DFT (r2SCAN) predicts that the (301) surface of Ca4MgNiSi2 [I4/mcm] (no spin) has a surface energy of 0.9 J m⁻².
r²SCAN+rVV10 predicts that Sn3O2 [C2, no. 5] has a density of 6.00 g/cc, a decomposition energy ΔE_d (compound minus competing phases) of 72 meV per atom, a cohesive energy of 4.32 eV per atom and an electronic density of states at the Fermi level N(E_F) of 0.02 per eV per atom.
DFT (r2SCAN) predicts that Ba2MoSnAs4 [Cm, no. 8] has a mean atomic volume of 30 A^3/atom.
DFT-PBEsol predicts that Ti6NbGa [Amm2, no. 38] has a mean atomic volume of 16 A^3/atom.